Calculated properties

With PET-OMat-S (machine-learned potential), we obtain for a neutral C vacancy (next to 3 Mo and 3 Nb) in TaNbMo2C2 [P3m1] (24-atom cell, from the pure elements) a formation energy of 1.80 eV.

With WC, we obtain for a neutral Sc-on-Zn antisite in ScRhNiZn [F-43m] (32-atom cell, from the pure elements) (remark: doubtful: it includes the strain energy of another functional's geometry) a formation energy of -0.31 eV.

With OFR2, we obtain for a neutral Sc-on-La antisite in LaScPd6 [P4/mmm] (32-atom cell, from the pure elements) (remark: doubtful: it includes the strain energy of another functional's geometry) a formation energy of 0.10 eV.

With PET-OMat-S (machine-learned potential), we obtain for the neutral point defect V_Te (6-fold site) in a sheet of Bi₂Sb₂S₃Te₃ (pure-element reservoirs, 20-atom supercell) a formation energy of 1.24 eV.

With HSE06, we obtain for the neutral point defect Ga_Zr (6-fold site) in GaZr₄C₃ [P6₃/mmc] (pure-element reservoirs, 48-atom supercell) (remark: doubtful: it includes the strain energy of another functional's geometry) a formation energy of 5.62 eV.

With SCAN+rVV10, we obtain for a neutral Ti-on-Zr antisite in HfZr4TiSi4 [P4/m] (30-atom cell, from the pure elements) (remark: doubtful: it includes the strain energy of another functional's geometry) a formation energy of 0.59 eV.

Calculations on the neutral point defect V_Sn in Sn₂GaY₆ [P6̄2m] (pure-element reservoirs, 27-atom supercell) with r2SCAN+rVV10 yield a formation energy of 3.41 eV.

With PBEsol, we obtain for a neutral Zr vacancy in a sheet of ZrTe (36-atom cell, Zr-rich) (remark: doubtful) a formation energy of 1.15 eV.

With PBEsol, we obtain for the neutral point defect Vac_Rh in Rh₃V [P6₃/mmc] (24-atom cell, V-rich growth conditions) a formation energy of 2.20 eV.

With r2SCAN+D3(BJ), we obtain for the neutral point defect V_Hf (site 1 of 5) in HfSeTe [P1] (pure-element reservoirs, 30-atom supercell) (remark: doubtful: the cell, or its vacuum, may be too small for this result) a formation energy of 5.23 eV.

Calculations on the neutral point defect Ni_Cu (site 2 of 4) in Cu₉NiPt₂ [Cmmm] (pure-element reservoirs, 24-atom supercell) with r2SCAN yield a formation energy of 0.34 eV.

Calculations on the neutral point defect Zr_V in VZrO₄F [C2/m] (pure-element reservoirs, 28-atom supercell) with HSE06 (remark: doubtful: it includes the strain energy of another functional's geometry) yield a formation energy of 1.04 eV.

Calculations on a neutral Se-on-Ag antisite (site 2 of 3) in Ag5SnSe6 [C2/m] (36-atom cell, from the pure elements) with HSE06 (remark: doubtful: it includes the strain energy of another functional's geometry) yield a formation energy of 0.32 eV.

Calculations on a neutral Os vacancy in PbOsO3 [I41/amd] (40-atom cell, from the pure elements) with r2SCAN+SOC (remark: doubtful: it includes the strain energy of another functional's geometry) yield a formation energy of 2.78 eV.

Calculations on a neutral Pt vacancy (12-fold site) in Ca3Pt6PdB2 [C2/m] (36-atom cell, from the pure elements) with PET-MAD-S 1.6 (machine-learned potential) yield a formation energy of 2.29 eV.

With LDA, we obtain for the neutral point defect V_Se (site 2 of 2) in Ba₄SSe₃ [R3̄m] (pure-element reservoirs, 32-atom supercell) (remark: doubtful: it includes the strain energy of another functional's geometry) a formation energy of 5.55 eV.

Calculations on a neutral Y vacancy (15-fold site) in Y3AlN [Cmcm] (30-atom cell, from the pure elements) with LDA (remark: doubtful: it includes the strain energy of another functional's geometry) yield a formation energy of 3.23 eV.

Calculations on the neutral point defect V_Te (site 1 of 4) in Mo₂TiSe₂Te₄ [P3m1] (pure-element reservoirs, 36-atom supercell) with LDA (remark: doubtful: it includes the strain energy of another functional's geometry) yield a formation energy of 3.00 eV.

Calculations on the neutral point defect V_Ti in Nb₂Ti₂SrO₆ [P4/mmm] (pure-element reservoirs, 44-atom supercell) with LDA (remark: doubtful: it includes the strain energy of another functional's geometry) yield a formation energy of 5.20 eV.

With PET-OMAD-S (machine-learned potential), we obtain for a neutral C vacancy (site 5 of 5) in Ti2Zr2MoC5 [R3m] (40-atom cell, from the pure elements) a formation energy of -0.09 eV.

With OFR2, we obtain for a neutral Rh-on-Ru antisite in RuRh2Al3 [P4/mmm] (24-atom cell, from the pure elements) (remark: doubtful: it includes the strain energy of another functional's geometry) a formation energy of -0.98 eV.

Calculations on a neutral Ga vacancy (site 4 of 6) in InGa6As3Sb4 [Imm2] (28-atom cell, from the pure elements) with r2SCAN yield a formation energy of 3.50 eV.

Calculations on the neutral point defect Sn_Pb (site 1 of 2) in SnPb₄S₅ [C2/m] (pure-element reservoirs, 30-atom supercell) with rVV10 yield a formation energy of 0.23 eV.

With MS1, we obtain for the neutral point defect V_Zn (next to 1 S and 3 Se) in Zn₅SSe₂Te₂ [Cm] (pure-element reservoirs, 30-atom supercell) (remark: doubtful: it includes the strain energy of another functional's geometry) a formation energy of 2.93 eV.